- W8Zn [I4/mmm]: vdW-DF3-opt1 (remark: doubtful: it includes the strain energy of another functional's geometry) heat of formation 0.14 eV atom⁻¹
- TaPt2Pd [Pmmn]: PBEsol heat of formation -0.71 eV atom⁻¹